Relaxed structures from a DFT study of Mg on Si's site at the C core of the basal 30° Shockley partial in SiC (P63mc)

They can include metastable forms and reference structures, such as a clean host or a free molecule. Learned potentials proposed many of the starting structures, and made any amorphous part.

The defect in the dipole's cell (C448MgSi447, net moment 2 μB), relaxed in r2SCAN:
896
Lattice="19.1785 -20.1684 -0.681 18.2296 20.1684 0.7312 0 0 12.3107" pbc="T T T"
C 20.716 -0.313 0.022
Si 17.148 0.31 0.038
Si 20.818 -2.201 0.14
C 15.402 -0.335 0.092
Si 11.855 0.261 0.058
C 17.265 -17.958 0.184
Si 20.83 -17.333 0.186
C 20.881 -15.442 0.243
C 20.898 -5.354 0.246
Si 19.104 -4.73 0.233
C 19.056 -2.835 0.164
C 24.44 -2.797 0.193
Si 15.491 -2.221 0.196
Si 26.219 -2.157 0.216
C 15.55 -15.435 0.281
Si 19.112 -14.809 0.255
C 19.137 -12.914 0.288
C 24.495 -12.925 0.311
Si 15.585 -12.287 0.323
Si 20.924 -12.291 0.289
C 15.591 -10.405 0.324
C 20.93 -10.398 0.302
Si 17.369 -9.773 0.302
Si 22.714 -9.765 0.323
C 17.362 -7.881 0.285
C 22.705 -7.861 0.319
Si 15.582 -7.262 0.299
Si 20.918 -7.246 0.285
C 15.563 -5.379 0.273
Si 13.782 -4.759 0.31
Si 24.473 -4.7 0.282
C 13.745 -2.872 0.273
Si 10.244 -2.318 0.329
C 13.804 -12.905 0.363
C 10.256 -10.394 0.427
C 26.283 -10.395 0.381
Si 12.036 -9.775 0.375
C 12.032 -7.896 0.356
Si 10.252 -7.286 0.415
Si 26.284 -7.217 0.392
C 10.248 -5.418 0.418
C 26.28 -5.301 0.36
Si 28.07 -9.771 0.453
C 28.065 -7.853 0.477
Si 8.477 -4.787 0.489
Si 29.893 -4.706 0.539
C 8.48 -2.914 0.523
Si 8.624 0.238 0.54
C 31.671 -5.349 0.592
C 29.934 -2.8 0.594
Si 4.996 -2.224 0.64
C 3.215 -2.847 0.657
Si 31.751 -2.197 0.681
C 5.066 -0.331 0.734
C 31.868 -0.298 0.825
Si 3.322 0.312 0.765
Si 35.419 0.321 0.829
C 8.703 2.038 0.823
Si 30.145 0.358 0.89
C 3.413 2.201 0.861
Si 7.028 2.772 0.897
C 30.205 2.244 1.019
Si 33.741 2.847 0.954
C 7.084 4.683 0.995
Si 5.307 5.335 0.96
Si 7.107 7.866 1.041
Si 28.492 2.968 1.145
Si 32.019 5.377 1.066
C 10.699 7.237 1.112
C 28.486 4.817 1.165
Si 10.686 5.31 1.151
Si 26.707 5.423 1.246
C 26.708 7.295 1.234
Si 12.472 7.857 1.209
Si 28.486 7.906 1.173
C 12.468 9.761 1.219
Si 24.925 10.399 1.228
C 24.927 12.277 1.221
Si 12.472 12.92 1.247
C 24.996 2.257 1.326
C 12.497 4.679 1.278
C 23.183 4.753 1.329
Si 16.075 5.346 1.339
Si 21.401 5.374 1.35
C 16.053 7.245 1.291
C 21.384 7.264 1.314
Si 17.825 7.874 1.31
Si 23.151 7.897 1.288
C 17.818 9.765 1.295
C 23.149 9.774 1.267
Si 14.248 10.39 1.265
Si 19.595 10.398 1.294
C 14.253 12.294 1.281
C 19.602 12.291 1.298
Si 17.826 12.913 1.306
Si 23.157 12.906 1.267
C 17.85 14.804 1.335
C 23.171 14.786 1.296
Si 16.08 15.436 1.334
Si 21.408 15.429 1.331
C 14.375 2.186 1.423
C 19.713 2.214 1.437
Si 12.544 2.768 1.402
Si 17.921 2.835 1.436
Si 23.215 2.87 1.381
C 17.869 4.725 1.367
C 16.128 17.333 1.392
Si 17.921 17.962 1.409
C 23.354 -0.298 1.541
Si 19.808 0.32 1.544
Si 25.07 0.369 1.461
C 17.997 19.858 1.486
C 18.064 -0.324 1.583
Si 14.454 0.297 1.604
C 19.924 -17.96 1.711
Si 18.165 -17.329 1.731
C 16.396 -2.849 1.735
C 21.734 -2.822 1.701
Si 18.15 -2.211 1.691
Si 23.502 -2.186 1.698
C 12.673 -0.373 1.688
C 18.211 -15.44 1.788
Si 16.447 -14.804 1.82
Si 21.791 -14.816 1.792
C 21.814 -12.916 1.826
Si 18.251 -12.29 1.832
Si 23.605 -12.296 1.848
C 18.258 -10.403 1.839
Si 20.038 -9.769 1.838
C 14.694 -7.883 1.847
C 20.03 -7.872 1.826
Si 18.247 -7.254 1.818
C 18.226 -5.366 1.783
C 23.582 -5.334 1.822
Si 16.44 -4.74 1.794
Si 21.781 -4.72 1.779
C 27.2 -2.73 1.826
Si 12.829 -2.24 1.803
C 16.469 -12.914 1.852
Si 12.924 -12.274 1.912
C 12.926 -10.4 1.905
C 23.607 -10.395 1.869
Si 14.702 -9.772 1.866
Si 25.393 -9.761 1.914
C 25.386 -7.846 1.921
Si 12.913 -7.267 1.882
Si 23.596 -7.233 1.862
C 12.894 -5.384 1.866
Si 11.112 -4.758 1.94
Si 27.188 -4.668 1.907
C 11.066 -2.838 1.944
Si 9.363 -9.774 1.974
C 9.361 -7.902 1.96
Si 7.588 -7.277 2.019
Si 28.965 -7.229 2.033
C 7.596 -5.405 2.04
C 28.974 -5.317 2.048
Si 5.836 -4.753 2.099
Si 7.662 -2.264 2.107
Si 29.036 -2.177 2.129
Si 32.58 -4.725 2.155
C 5.871 -2.863 2.154
C 32.627 -2.824 2.219
Si 2.346 -2.21 2.207
C 7.813 -0.381 2.177
Si 34.43 -2.203 2.258
C 2.413 -0.315 2.283
Si 0.664 0.318 2.307
Si 6.022 0.287 2.264
C 29.227 -0.287 2.408
C 34.512 -0.307 2.355
Si 32.76 0.331 2.389
C 6.11 2.174 2.429
Si 4.338 2.819 2.418
Si 27.609 0.549 2.493
C 32.842 2.219 2.488
Mg 9.843 2.703 2.507
C 4.388 4.714 2.482
Si 31.099 2.867 2.561
C 31.123 4.75 2.611
Si 8.018 5.328 2.561
C 7.986 7.25 2.583
C 27.607 2.358 2.702
C 9.782 4.821 2.655
Si 29.371 5.419 2.694
C 29.375 7.292 2.703
Si 9.792 7.839 2.656
C 9.786 9.759 2.681
Si 11.568 10.391 2.748
Si 25.835 2.928 2.837
C 25.826 4.792 2.804
Si 13.391 5.326 2.815
C 13.375 7.236 2.767
C 24.043 7.281 2.825
Si 15.151 7.864 2.817
Si 25.815 7.905 2.78
C 15.145 9.761 2.81
C 20.485 9.769 2.831
C 25.815 9.775 2.759
Si 16.924 10.393 2.831
Si 22.26 10.402 2.81
C 11.569 12.304 2.772
C 16.931 12.291 2.841
C 22.266 12.288 2.809
Si 15.152 12.915 2.829
Si 20.494 12.913 2.837
C 22.359 2.229 2.94
C 15.196 4.712 2.88
C 20.529 4.735 2.901
Si 18.743 5.36 2.899
Si 24.049 5.4 2.852
C 18.722 7.254 2.856
Si 20.491 7.884 2.851
C 15.176 14.809 2.858
C 20.514 14.799 2.865
Si 18.748 15.434 2.883
C 18.791 17.328 2.938
C 26.048 -0.255 3.023
C 11.817 2.071 2.966
C 17.052 2.204 2.986
Si 15.248 2.819 2.966
Si 20.575 2.848 2.962
C 15.409 -0.336 3.14
C 20.704 -0.313 3.102
Si 17.152 0.31 3.097
Si 22.444 0.336 3.06
C 19.052 -2.835 3.244
Si 20.813 -2.201 3.22
C 17.264 -17.958 3.26
Si 20.831 -17.333 3.262
C 20.883 -15.443 3.321
Si 19.112 -14.809 3.332
C 15.564 -5.379 3.348
C 20.896 -5.354 3.324
Si 19.103 -4.73 3.311
C 13.745 -2.873 3.332
C 24.447 -2.789 3.27
Si 15.491 -2.222 3.262
Si 26.231 -2.14 3.298
Si 11.844 0.262 3.307
C 15.55 -15.435 3.357
C 13.804 -12.905 3.44
C 19.138 -12.914 3.366
C 24.493 -12.92 3.391
Si 15.585 -12.287 3.399
Si 20.925 -12.291 3.366
C 15.591 -10.405 3.399
C 20.93 -10.398 3.38
Si 17.369 -9.773 3.378
Si 22.713 -9.766 3.401
C 12.033 -7.896 3.433
C 17.362 -7.881 3.361
C 22.705 -7.862 3.397
Si 15.582 -7.262 3.376
Si 20.917 -7.246 3.364
C 26.28 -5.301 3.438
Si 13.783 -4.759 3.384
Si 24.476 -4.696 3.36
C 10.256 -10.392 3.504
C 26.284 -10.395 3.466
Si 12.036 -9.774 3.451
Si 28.071 -9.77 3.529
Si 10.252 -7.287 3.484
Si 26.284 -7.217 3.471
C 10.248 -5.42 3.489
C 28.066 -7.852 3.554
Si 8.477 -4.792 3.579
Si 29.891 -4.702 3.621
C 8.477 -2.921 3.637
Si 10.236 -2.314 3.592
C 31.669 -5.347 3.671
C 3.216 -2.847 3.729
C 29.927 -2.795 3.681
Si 4.997 -2.223 3.709
Si 31.744 -2.191 3.763
C 5.075 -0.33 3.78
Si 8.603 0.242 3.813
Si 3.325 0.311 3.823
C 31.841 -0.293 3.912
Si 35.419 0.321 3.905
C 3.417 2.201 3.937
Si 30.097 0.365 3.997
Si 7.014 2.815 4.008
Si 33.74 2.847 4.031
Si 5.299 5.345 4.037
C 30.199 2.245 4.1
C 7.076 4.704 4.071
Si 32.019 5.377 4.144
Si 7.108 7.867 4.115
C 10.234 -0.508 4.152
C 8.718 2.073 4.244
Si 28.475 2.936 4.236
C 28.482 4.801 4.243
Si 10.694 5.318 4.187
C 10.702 7.242 4.22
C 12.511 4.695 4.347
Si 26.708 5.42 4.324
C 26.708 7.294 4.312
Si 12.474 7.859 4.293
Si 28.485 7.908 4.25
C 12.469 9.763 4.297
C 23.149 9.775 4.344
Si 14.249 10.392 4.342
Si 24.925 10.4 4.305
C 24.928 12.279 4.297
Si 12.471 12.921 4.325
Si 23.157 12.908 4.343
C 24.995 2.261 4.4
Si 12.585 2.789 4.444
C 17.868 4.724 4.447
C 23.182 4.754 4.406
Si 16.075 5.346 4.417
Si 21.401 5.374 4.427
C 16.053 7.246 4.369
C 21.384 7.264 4.392
Si 17.825 7.875 4.388
Si 23.151 7.898 4.366
C 17.818 9.765 4.373
Si 19.595 10.398 4.372
C 14.253 12.295 4.359
C 19.602 12.291 4.376
Si 17.826 12.914 4.385
C 17.85 14.804 4.413
C 23.172 14.788 4.368
Si 16.08 15.437 4.411
Si 21.408 15.43 4.407
Si 25.095 0.372 4.528
C 14.409 2.193 4.535
C 19.712 2.214 4.518
Si 17.92 2.834 4.518
Si 23.218 2.869 4.458
C 16.128 17.333 4.469
Si 17.92 17.962 4.486
C 23.36 -0.291 4.601
Si 19.798 0.319 4.625
C 17.996 19.858 4.564
C 18.047 -0.322 4.665
Si 14.548 0.299 4.679
C 19.926 -17.961 4.788
Si 18.165 -17.33 4.808
C 16.385 -2.845 4.815
C 21.734 -2.822 4.777
Si 18.143 -2.21 4.77
Si 23.501 -2.179 4.772
C 12.867 -0.387 4.769
C 18.211 -15.441 4.866
Si 16.446 -14.805 4.897
Si 21.787 -14.812 4.871
C 16.468 -12.913 4.93
C 21.813 -12.913 4.905
Si 18.251 -12.29 4.91
Si 23.605 -12.296 4.928
C 18.258 -10.403 4.917
C 23.607 -10.395 4.948
Si 14.707 -9.777 4.944
Si 20.038 -9.769 4.916
C 14.705 -7.896 4.925
C 20.029 -7.872 4.904
Si 18.245 -7.254 4.895
Si 23.596 -7.233 4.94
C 12.929 -5.422 4.945
C 18.223 -5.365 4.861
C 23.581 -5.335 4.898
Si 16.435 -4.738 4.873
Si 21.782 -4.719 4.856
C 27.194 -2.733 4.904
Si 12.882 -2.265 4.887
Si 12.924 -12.273 4.989
C 12.927 -10.399 4.983
Si 25.393 -9.76 4.994
C 9.364 -7.894 5.039
C 25.386 -7.845 5
Si 12.93 -7.287 4.96
Si 11.155 -4.838 5.015
Si 27.187 -4.666 4.985
C 11.172 -3.012 5.017
Si 9.365 -9.771 5.052
Si 7.587 -7.279 5.098
Si 28.964 -7.229 5.111
C 7.589 -5.409 5.12
C 28.972 -5.319 5.127
Si 5.827 -4.759 5.177
Si 32.581 -4.725 5.231
C 5.841 -2.874 5.233
Si 7.603 -2.26 5.188
Si 29.018 -2.153 5.217
C 32.631 -2.826 5.293
Si 2.352 -2.21 5.284
Si 34.431 -2.203 5.333
C 7.611 -0.368 5.285
C 2.43 -0.315 5.358
C 34.516 -0.307 5.427
Si 0.671 0.317 5.383
Si 5.926 0.303 5.353
C 29.152 -0.26 5.497
Si 32.767 0.332 5.459
C 6.08 2.187 5.519
Si 4.32 2.833 5.5
C 32.842 2.22 5.563
Si 31.097 2.868 5.636
C 4.381 4.721 5.56
Si 8.007 5.309 5.63
Si 9.825 2.751 5.68
C 9.803 4.661 5.706
C 31.124 4.752 5.687
C 8.009 7.226 5.66
Si 9.797 7.855 5.734
C 27.588 2.372 5.779
Si 29.371 5.423 5.764
C 13.379 7.234 5.849
C 29.375 7.295 5.777
C 9.785 9.764 5.762
C 25.816 9.777 5.836
Si 11.569 10.392 5.825
C 11.569 12.304 5.85
C 10.247 -0.517 5.893
Si 25.834 2.933 5.909
C 25.821 4.798 5.883
Si 13.394 5.327 5.888
Si 24.048 5.403 5.929
C 18.722 7.255 5.934
C 24.042 7.284 5.902
Si 15.154 7.864 5.896
Si 20.492 7.884 5.929
Si 25.815 7.906 5.856
C 15.145 9.761 5.887
C 20.486 9.77 5.909
Si 16.924 10.393 5.909
Si 22.261 10.402 5.888
C 16.931 12.291 5.919
C 22.267 12.29 5.887
Si 15.152 12.914 5.907
Si 20.494 12.914 5.914
C 15.176 14.808 5.935
C 20.516 14.801 5.942
C 11.657 2.152 5.973
C 22.364 2.229 6.018
Si 20.579 2.847 6.041
C 15.198 4.716 5.964
C 20.531 4.735 5.979
Si 18.745 5.36 5.977
Si 18.749 15.435 5.96
C 18.794 17.33 6.015
C 25.948 -0.286 6.064
Si 22.454 0.335 6.129
Si 27.587 0.555 6.139
C 17.058 2.205 6.078
Si 15.26 2.825 6.054
C 20.711 -0.313 6.178
Si 11.875 0.263 6.204
Si 17.153 0.311 6.2
C 17.262 -17.958 6.337
Si 20.828 -17.333 6.342
C 19.054 -2.835 6.32
C 24.432 -2.801 6.347
Si 20.816 -2.202 6.296
C 15.408 -0.334 6.257
C 15.548 -15.435 6.435
C 20.881 -15.443 6.399
Si 19.111 -14.809 6.41
C 19.137 -12.914 6.444
Si 20.924 -12.291 6.445
C 17.362 -7.881 6.441
Si 20.917 -7.246 6.441
C 15.564 -5.379 6.429
C 20.897 -5.354 6.401
Si 19.104 -4.73 6.388
Si 24.471 -4.7 6.438
C 13.748 -2.871 6.436
Si 15.494 -2.22 6.355
Si 26.205 -2.144 6.362
C 13.803 -12.905 6.518
C 24.5 -12.927 6.467
Si 15.584 -12.287 6.478
C 15.591 -10.405 6.479
C 20.93 -10.398 6.458
C 26.286 -10.402 6.541
Si 12.036 -9.774 6.53
Si 17.369 -9.773 6.457
Si 22.713 -9.765 6.479
C 12.033 -7.896 6.511
C 22.704 -7.861 6.475
Si 15.582 -7.262 6.455
Si 26.283 -7.215 6.549
C 26.279 -5.299 6.517
Si 13.783 -4.758 6.469
Si 10.252 -2.317 6.486
C 10.256 -10.393 6.582
Si 28.069 -9.769 6.609
C 28.065 -7.852 6.633
Si 10.253 -7.286 6.571
C 10.249 -5.418 6.574
Si 8.479 -4.787 6.646
C 31.671 -5.349 6.748
Si 29.894 -4.702 6.695
C 8.487 -2.912 6.682
Si 8.669 0.25 6.73
C 3.216 -2.847 6.812
C 29.936 -2.799 6.75
Si 4.996 -2.224 6.795
Si 31.752 -2.194 6.836
C 5.067 -0.331 6.889
Si 3.32 0.311 6.92
C 31.875 -0.297 6.98
Si 35.416 0.321 6.981
C 3.413 2.2 7.018
Si 30.144 0.347 7.053
C 8.849 2.114 7.134
Si 7.049 2.786 7.08
Si 33.738 2.846 7.108
C 7.088 4.685 7.146
Si 5.303 5.335 7.114
C 30.2 2.243 7.174
Si 32.018 5.377 7.221
Si 7.114 7.857 7.194
Si 28.482 2.975 7.297
C 28.489 4.826 7.319
Si 10.7 5.297 7.281
C 10.691 7.215 7.285
Si 28.486 7.906 7.328
C 12.502 4.685 7.426
Si 26.708 5.424 7.399
C 16.056 7.248 7.448
C 26.707 7.297 7.389
Si 12.473 7.851 7.368
Si 23.152 7.898 7.443
C 12.464 9.756 7.375
C 23.149 9.775 7.422
Si 14.247 10.388 7.419
Si 19.595 10.398 7.449
Si 24.925 10.399 7.383
C 14.252 12.292 7.437
C 24.927 12.277 7.376
Si 12.471 12.921 7.403
Si 23.157 12.907 7.422
C 25.001 2.252 7.48
Si 12.531 2.785 7.524
Si 23.223 2.867 7.537
C 17.871 4.726 7.526
C 23.184 4.752 7.484
Si 16.078 5.351 7.496
Si 21.403 5.373 7.506
C 21.385 7.264 7.47
Si 17.827 7.876 7.466
C 17.818 9.766 7.45
C 19.602 12.291 7.453
Si 17.826 12.914 7.462
C 17.85 14.804 7.49
C 23.172 14.788 7.45
Si 16.079 15.437 7.489
Si 21.408 15.43 7.486
C 16.127 17.334 7.546
Si 25.072 0.355 7.608
C 14.352 2.189 7.594
C 19.717 2.215 7.598
Si 17.926 2.837 7.599
Si 17.919 17.962 7.563
C 17.994 19.858 7.639
C 18.069 -0.324 7.744
C 23.348 -0.299 7.696
Si 19.812 0.32 7.704
Si 18.152 -2.211 7.849
Si 14.456 0.298 7.765
C 19.918 -17.961 7.864
Si 18.161 -17.329 7.885
C 18.21 -15.44 7.943
Si 21.791 -14.817 7.948
C 18.226 -5.366 7.939
Si 21.781 -4.721 7.935
C 16.398 -2.849 7.894
C 21.732 -2.824 7.857
Si 23.499 -2.185 7.852
C 12.667 -0.355 7.856
Si 16.445 -14.805 7.974
C 16.468 -12.914 8.007
C 21.816 -12.917 7.981
Si 18.251 -12.29 7.987
Si 23.607 -12.297 8.004
C 18.258 -10.403 7.994
C 23.607 -10.397 8.024
Si 14.702 -9.772 8.021
Si 20.038 -9.769 7.993
C 14.694 -7.883 8.002
C 20.03 -7.872 7.982
Si 12.913 -7.267 8.038
Si 18.247 -7.254 7.973
Si 23.596 -7.234 8.018
C 12.894 -5.384 8.023
C 23.581 -5.335 7.978
Si 16.441 -4.74 7.951
C 27.206 -2.72 7.976
Si 12.83 -2.235 7.964
Si 12.923 -12.274 8.068
C 12.927 -10.4 8.061
Si 9.363 -9.775 8.13
Si 25.393 -9.764 8.07
C 9.361 -7.903 8.115
C 25.386 -7.848 8.077
Si 11.113 -4.759 8.096
Si 27.19 -4.66 8.06
C 11.068 -2.837 8.101
Si 7.588 -7.278 8.174
Si 28.964 -7.227 8.188
C 7.596 -5.406 8.194
C 28.975 -5.316 8.203
Si 5.837 -4.752 8.254
Si 32.581 -4.725 8.31
C 5.872 -2.861 8.309
Si 7.664 -2.261 8.261
Si 29.05 -2.165 8.29
C 7.821 -0.372 8.33
C 32.629 -2.825 8.374
Si 2.344 -2.21 8.361
Si 34.431 -2.203 8.413
C 2.409 -0.316 8.435
Si 6.021 0.284 8.417
C 34.517 -0.307 8.51
Si 0.66 0.318 8.46
Si 32.766 0.33 8.544
Si 27.638 0.55 8.51
C 29.274 -0.293 8.596
C 6.115 2.171 8.581
C 32.843 2.219 8.642
Si 4.337 2.817 8.572
C 4.389 4.711 8.636
Si 31.097 2.865 8.712
Si 8.001 5.304 8.714
C 8.007 7.221 8.74
Si 9.784 2.727 8.764
C 9.793 4.646 8.783
C 31.123 4.75 8.766
Si 29.371 5.421 8.848
Si 9.793 7.845 8.812
C 9.785 9.757 8.837
C 27.622 2.368 8.863
C 13.377 7.231 8.924
C 29.375 7.294 8.859
Si 25.816 7.905 8.935
C 25.815 9.775 8.914
Si 11.568 10.389 8.904
C 11.568 12.301 8.927
Si 25.853 2.923 8.985
C 15.194 4.713 9.035
C 25.828 4.791 8.958
Si 13.393 5.326 8.968
Si 24.053 5.399 9.006
C 18.723 7.255 9.012
C 24.043 7.281 8.98
Si 15.153 7.864 8.973
Si 20.492 7.885 9.006
C 15.143 9.759 8.965
C 20.486 9.769 8.987
Si 16.924 10.393 8.986
Si 22.26 10.402 8.965
C 16.931 12.291 8.997
C 22.266 12.288 8.964
Si 15.151 12.913 8.985
Si 20.494 12.913 8.992
C 15.176 14.808 9.013
C 20.514 14.799 9.02
Si 18.747 15.434 9.038
C 11.611 2.135 9.065
C 17.044 2.205 9.144
C 22.365 2.229 9.097
Si 15.239 2.823 9.121
Si 20.582 2.848 9.119
C 20.532 4.735 9.058
Si 18.746 5.361 9.055
C 18.789 17.328 9.092
C 26.064 -0.247 9.169
Si 22.453 0.336 9.216
C 15.408 -0.336 9.298
C 20.712 -0.313 9.263
Si 17.152 0.31 9.255
C 17.264 -17.958 9.416
Si 20.826 -17.334 9.413
C 19.055 -2.836 9.401
C 24.45 -2.788 9.423
Si 15.492 -2.223 9.419
Si 20.817 -2.202 9.376
Si 26.235 -2.126 9.442
C 15.549 -15.435 9.513
C 20.881 -15.443 9.475
Si 19.111 -14.809 9.487
C 19.137 -12.914 9.521
C 24.497 -12.924 9.545
Si 20.924 -12.291 9.521
C 20.93 -10.399 9.534
Si 17.369 -9.773 9.534
C 17.362 -7.881 9.517
Si 15.582 -7.262 9.532
Si 20.917 -7.246 9.519
C 15.563 -5.379 9.503
C 20.897 -5.354 9.481
Si 13.782 -4.758 9.54
Si 19.104 -4.731 9.467
Si 24.478 -4.694 9.514
C 13.744 -2.87 9.49
Si 11.792 0.254 9.455
C 13.804 -12.905 9.595
Si 15.585 -12.288 9.554
C 15.591 -10.405 9.554
C 26.286 -10.403 9.617
Si 12.036 -9.775 9.606
Si 22.713 -9.766 9.557
C 12.033 -7.897 9.588
C 22.704 -7.862 9.552
Si 10.252 -7.288 9.639
Si 26.284 -7.215 9.624
C 10.248 -5.422 9.644
C 26.282 -5.299 9.591
C 10.256 -10.393 9.66
Si 28.069 -9.769 9.685
C 28.065 -7.853 9.708
Si 8.476 -4.795 9.732
Si 10.228 -2.319 9.747
C 31.671 -5.35 9.826
Si 29.894 -4.706 9.775
C 8.473 -2.927 9.788
C 29.935 -2.805 9.838
C 3.213 -2.848 9.883
Si 4.994 -2.224 9.863
Si 31.751 -2.192 9.92
C 5.066 -0.332 9.927
Si 3.319 0.311 9.975
Si 8.587 0.256 9.975
C 31.864 -0.295 10.075
Si 35.421 0.32 10.061
Si 30.122 0.356 10.133
C 3.407 2.2 10.084
C 8.8 2.131 10.196
Si 7.025 2.796 10.163
Si 33.74 2.847 10.186
C 7.078 4.692 10.227
Si 5.299 5.339 10.195
C 10.214 -0.512 10.306
C 30.21 2.24 10.258
Si 32.019 5.377 10.298
Si 7.112 7.856 10.275
Si 28.488 2.935 10.375
C 28.486 4.801 10.402
Si 10.694 5.289 10.366
C 10.689 7.21 10.358
Si 12.471 7.847 10.446
Si 28.486 7.907 10.407
C 12.502 4.686 10.5
Si 26.711 5.417 10.477
C 16.054 7.245 10.524
C 21.385 7.264 10.548
C 26.709 7.292 10.467
Si 17.826 7.875 10.543
Si 23.152 7.897 10.52
C 12.464 9.753 10.453
C 17.818 9.765 10.528
C 23.149 9.774 10.499
Si 14.247 10.386 10.498
Si 19.595 10.398 10.527
Si 24.925 10.399 10.46
C 14.252 12.291 10.514
C 19.602 12.291 10.531
C 24.928 12.278 10.452
Si 12.471 12.919 10.48
Si 17.826 12.913 10.54
Si 23.157 12.907 10.497
C 23.171 14.787 10.522
C 25.005 2.264 10.556
Si 12.527 2.793 10.609
Si 23.223 2.869 10.612
C 17.868 4.724 10.601
C 23.185 4.753 10.562
Si 16.074 5.347 10.573
Si 21.403 5.374 10.583
C 17.85 14.804 10.568
Si 16.08 15.436 10.567
Si 21.407 15.429 10.561
C 16.129 17.333 10.625
Si 17.921 17.962 10.642
Si 25.119 0.381 10.667
C 14.358 2.189 10.665
C 19.712 2.214 10.671
Si 17.92 2.834 10.67
C 17.997 19.857 10.72
C 18.049 -0.323 10.82
C 23.382 -0.291 10.766
Si 14.534 0.296 10.829
Si 19.801 0.319 10.78
C 19.926 -17.961 10.943
C 21.74 -2.82 10.933
Si 18.144 -2.211 10.925
Si 23.509 -2.18 10.926
C 12.844 -0.368 10.913
Si 18.165 -17.33 10.964
C 18.211 -15.441 11.021
Si 21.787 -14.812 11.026
C 18.223 -5.366 11.017
Si 16.436 -4.739 11.028
Si 21.784 -4.719 11.011
C 16.387 -2.846 10.97
Si 12.872 -2.261 11.038
Si 16.446 -14.805 11.052
C 16.468 -12.913 11.085
C 21.812 -12.913 11.058
Si 12.924 -12.274 11.145
Si 18.251 -12.29 11.065
Si 23.605 -12.297 11.083
C 12.927 -10.399 11.138
C 18.258 -10.402 11.072
C 23.607 -10.396 11.102
Si 14.707 -9.778 11.099
Si 20.038 -9.769 11.071
Si 25.393 -9.76 11.146
C 14.705 -7.896 11.08
C 20.029 -7.872 11.059
Si 12.929 -7.288 11.115
Si 18.245 -7.254 11.051
Si 23.597 -7.233 11.094
C 12.927 -5.424 11.099
C 23.583 -5.333 11.053
Si 27.188 -4.667 11.138
C 27.197 -2.731 11.058
Si 9.364 -9.771 11.208
C 9.364 -7.895 11.194
C 25.386 -7.845 11.152
Si 11.153 -4.84 11.17
C 11.166 -3.013 11.17
Si 7.587 -7.279 11.254
Si 28.964 -7.23 11.266
C 7.587 -5.41 11.274
C 28.972 -5.321 11.281
Si 5.824 -4.761 11.332
Si 7.593 -2.264 11.335
Si 32.582 -4.727 11.387
C 5.833 -2.881 11.387
Si 2.352 -2.21 11.44
Si 29.023 -2.167 11.364
C 7.591 -0.391 11.409
C 32.633 -2.828 11.451
Si 34.433 -2.204 11.491
C 2.43 -0.315 11.514
Si 0.672 0.317 11.539
Si 5.917 0.3 11.501
C 29.168 -0.268 11.64
C 34.522 -0.308 11.588
Si 32.775 0.331 11.615
C 6.056 2.185 11.644
Si 4.314 2.83 11.643
C 32.847 2.22 11.721
C 4.379 4.721 11.714
Si 9.76 2.721 11.834
Si 31.104 2.869 11.787
C 31.126 4.751 11.844
Si 8 5.304 11.798
C 8.007 7.225 11.82
C 27.596 2.36 11.939
C 9.789 4.647 11.868
Si 29.373 5.421 11.919
C 29.375 7.293 11.935
Si 9.794 7.852 11.888
C 9.784 9.762 11.911
C 10.231 -0.523 12.044
C 25.825 4.794 12.039
C 13.376 7.227 12.001
Si 25.816 7.905 12.011
C 15.143 9.758 12.043
C 25.816 9.776 11.992
Si 11.568 10.39 11.982
Si 22.261 10.402 12.043
C 11.568 12.302 12.004
C 22.267 12.289 12.042
C 11.626 2.15 12.143
Si 25.831 2.933 12.067
C 15.193 4.712 12.114
C 20.531 4.735 12.133
Si 13.387 5.318 12.056
Si 18.744 5.36 12.131
Si 24.049 5.402 12.084
C 18.723 7.254 12.089
C 24.043 7.282 12.058
Si 15.152 7.861 12.051
Si 20.492 7.884 12.084
C 20.486 9.769 12.064
Si 16.923 10.392 12.064
C 16.931 12.29 12.074
Si 15.152 12.913 12.062
Si 20.494 12.914 12.07
C 15.177 14.807 12.091
C 20.516 14.8 12.098
Si 18.749 15.435 12.116
Si 27.615 0.55 12.155
C 17.049 2.204 12.218
C 22.365 2.229 12.172
Si 15.246 2.82 12.195
Si 20.578 2.847 12.194
C 18.794 17.33 12.171
C 25.992 -0.278 12.257
Si 22.46 0.337 12.284
